When MgSe2(100) with a Pt(100) overlayer is calculated with r2SCAN+rVV10 (remark: this method failed a lab check: work of separation), the interface separation energy is 2.22 J m-2.
When Fm-3m TiN(100) on P63/mmc Al5C3N(0001) is calculated with r2SCAN+rVV10, the closest atomic contact across the interface is 2.07 angstrom and the potential step due to the interface dipole is -0.188 eV.